First-principles data

[harmonic transition-state theory on r²SCAN+rVV10//rev-vdW-DF2] reaction Rh(MeCp)(chd)* → Rh(cyclo[CH2CHCHCHCHCH])(MeCp)* + H* on Rh(111) precovered with 7.6 CO per nm², 1.57 nm² cell, chd: 1,3-cyclohexadiene (remark: the same calculation in rev-vdW-DF2 missed its lab check on clean surfaces' barriers; the barrier may be too high, as the path starts above the reactants' lowest state; the slab's lower magnetic state isn't used; may be too fast, as any rise to the separated fragments isn't counted): log10 of the forward rate constant in s⁻¹ (200 °C) = 3.4, log10 of the forward rate constant in s⁻¹ (300 °C) = 5.1, log10 of the forward rate constant in s⁻¹ (400 °C) = 6.3
[LAK on r²SCAN geometries] amorphous In-Zn oxide (In:Zn = 1:2), In atom (bonded to 6 O; 3.94 Å from the defect) at interstitial H (charge -1; as a hydroxyl; nearest metals Zn at 2.4 Å, Zn at 2.4 Å, In at 2.6 Å, In at 2.7 Å and Zn at 2.7 Å) (remark: such values missed their lab check, which had only other elements; a learned potential made the glass; it may ionize in a larger cell; metals trap two of the electrons, and in HSE06 such forms are almost never as stable as charge +1; includes a lasting rearrangement of the glass): quadrupole coupling C_Q of ¹¹⁵In = 165 MHz
[r²SCAN on HSE06 geometries] gallium nitride, As_N–Fe_Ga, +1 charge state, spin-2, near-C_3v symmetry (remark: may be spin-contaminated): net spin on all the As atoms = -0.14 electrons, net spin on all the Fe atoms = 3.43 electrons, net spin on all the Ga atoms = 0.12 electrons, net spin on all the N atoms = 0.59 electrons
[TASK] Ga at the Al site near the Al0.25Ga0.75N(0001) interface with Al2O3 on top, Al2O3/Al0.25Ga0.75N interface #1 (Ga-polar, (0001)), 4.8 Å on the amorphous Al2O3 side, bonded to 4 O (remark: one site in one model; the same calculation in HSE06 missed its lab check): effective correlation energy U (charge -1) = -0.32 eV
[rev-vdW-DF2] CH3CHCCHCCHCH(ads) → CH3CCCHCCHCH(ads) + H(ads) on CoSi2(110) with mixed Co/Si termination: C-H distance in the transition state (breaking bond) = 1.66 Å, magnitude of the transition state's imaginary frequency (rigid slab) = 741 cm-1, net Bader charge on the adsorbate in the transition state = -2.79 e, zero-point correction to the forward barrier = -0.12 eV
[r²SCAN+rVV10] β-Si3N4(0001) surface terminated with 6.0 NH2 and 6.0 NH per nm², band of the umbrella of CH3 bonded to N (2 modes per cell) at the reacting site after the step N-Hf(NH2)(NMe2)2* + NH3 → N-Hf(NH2)2(NMe2)* + HNMe2 (earlier: Hf(NMe2)4 binds at N-H and loses NMe2 as HNMe2, then NH3 replaces the grafted group's NMe2 with NH2, releasing HNMe2), cell area 1.5 nm² (remark: not checked against measurements; the product may have lower forms): infrared intensity (per cell, field normal to the surface) = 0.3 km/mol
[r²SCAN+rVV10] wurtzite AlN with 16.7% Mg and 16.7% Si on the cation sublattice, (0001) film, +1% biaxial strain, one Al32Mg8Si8N48 SQS, lowest-barrier unconstrained switching path found, 48 f.u.: volume per cation site (at the transition state) = 21.45 Å³, c/a ratio (at the transition state) = 1.589, calculated band gap (at the transition state) = 3.34 eV
[DD-PBE0 on HSE06 geometries] alpha-alumina in R-3c, no. 167, Mg_Al–N_O, charge -1, spin 1/2, about C1 symmetry, nucleus: Mg with 5 O at 1.93 to 2.12 Å and 1 N at 2.18 Å, part of the defect, 2.18 Å from the atom with the most spin: quadrupole coupling eQVzz/h of ²⁵Mg = 4.49 MHz, net spin on the atom (in its Voronoi cell) = 0.024 electrons
[RPBE on r²SCAN geometries] Ti2CN in I41/amd, no. 141, vacancy-assisted Pd migration, ordered alloy, substitutional on the Ti site, paired with a Ti vacancy (remark: the same calculation in r2SCAN missed its lab check): activation energy of diffusion at a fixed vacancy concentration = 3.23 eV
[r2SCAN] wurtzite CdSe (P63mc) with Ga on 2.78% of the Cd sites (4.9×10²⁰ cm⁻³), periodic array of neutral dopants, at the undoped r2SCAN+rVV10 lattice, no spin-orbit coupling (remark: not checked against measurements): number of free electrons per dopant = 1
[harmonic transition-state theory on optB88-vdW//rev-vdW-DF2] reaction Cu(Me-amd)* → Cu* + Me-amd* on Al-terminated θ-CuAl2(001) precovered with 6.8 CH3 per nm², 1.46 nm² cell, Me-amd: N,N'-dimethylacetamidinate (remark: the same calculation in rev-vdW-DF2 missed its lab check on clean surfaces' barriers; the saddle has no imaginary mode on a rigid slab; the surface itself rearranges; the layer rearranges into a higher form than its reference, and a lower one may exist; may be too fast, as any rise to the separated fragments isn't counted): log10 of the reaction probability per collision from the gas (300 °C, if the layer doesn't block it) = 0.0
[r²SCAN+rVV10//rev-vdW-DF2] sublimation 1/3 Ni3(hfac)6(s) → NiC10F12H2O4(g), type: molecular crystal, space group: P21/c, Z (primitive): 4, model: ordered (actual crystal disordered) (remark: the same calculation in rev-vdW-DF2 missed its lab check on differences between like compounds): static sublimation energy (no vibrations) = 153.0 kJ/mol, sublimation enthalpy at 298 K (estimated as the static energy minus 2RT) = 148.1 kJ/mol
[RPBE//r²SCAN+rVV10] hydroxylated wurtzite ZnO(10-10), with 3.0 terminal OH, 3.0 bridging OH and 3.0 H2O per nm², etch step *Zn + *OH + HF(g) + H2O(g) → *Zn-F + H2O(g) + H2O(g) (HF turning OH into H2O, with H2O as the proton's relay), 1.34 nm² surface cell (remark: not checked against measurements): activation barrier (from the adsorbed state) = 0.43 eV, transition-state energy (relative to the separated reactants) = -0.22 eV, reverse barrier (from the adsorbed products) = 0.27 eV, overall barrier (largest rise from any state to a later one, desorption included) = 0.43 eV
[HSEsol] tetragonal germanium dioxide, Ga_Ge–Si_Ge, global-minimum configuration found for each charge state (remark: the supercell may bias an open shell's anisotropy; not checked against measurements): lowest principal value of the elastic dipole (positive if it expands the crystal) (charge +1, Fermi level at the valence band top) = -5.6 eV, middle principal value of the elastic dipole (positive if it expands the crystal) (charge +1, Fermi level at the valence band top) = 0.2 eV, highest principal value of the elastic dipole (positive if it expands the crystal) (charge +1, Fermi level at the valence band top) = 7.4 eV
[DD-r²SCAN] monoclinic hafnium oxide in P21/c, no. 14, La_Hf–Nb_Hf, global-minimum configuration found for each charge state (remark: not checked against measurements): transition level above valence band (+1/0) = 1.06 eV, pressure coefficient of the transition level's height above the valence band (+1/0) = 2 meV/GPa, pressure coefficient of the transition level's depth below the conduction band (+1/0) = 5 meV/GPa
[harmonic transition-state theory on r²SCAN+rVV10//rev-vdW-DF2] reaction Ir(C2H4)2(acac)* → Ir(CH3C(O)CC(CH3)O)(C2H4)2* + H* on Ir(111) precovered with 5.0 C2H5 per nm², 1.61 nm² cell, acac: acetylacetonate (remark: the same calculation in rev-vdW-DF2 missed its lab check on clean surfaces' barriers; the barrier may be far too high, as the top wasn't joined to the reactant; no saddle, as the path falls straight to the products; may be too fast, as any rise to the separated fragments isn't counted): log10 of the forward rate constant in s⁻¹ (200 °C) = -9.4, log10 of the forward rate constant in s⁻¹ (300 °C) = -6.1, log10 of the forward rate constant in s⁻¹ (400 °C) = -3.7